Simulation summary

Hf2N2S(0001) on a PbS(100) substrate
functional: r2SCAN+rVV10
separation work: 0.62 J m⁻²
shortest film–substrate distance: 2.55 Å
interface dipole (ID): 1.04 eV